DFT results

| compound | system | functional | remark | quadrupole coupling C_Q of ¹⁷O [MHz] | field-gradient asymmetry η |
|---|---|---|---|---|---|
| InGaZnO4 (amorphous, quench rate = 3 K/ps) | O atom (bonded to 2 Ga and 1 Zn; 3.80 Å from the defect) at interstitial H (charge +1; as a hydroxyl; nearest metals Zn at 2.4 Å, In at 2.6 Å, In at 2.7 Å, In at 2.8 Å and In at 2.8 Å) | r2SCAN | such values missed their lab check; a learned potential made the glass; the sign means little, as η is near 1 | 2.60 | 0.93 |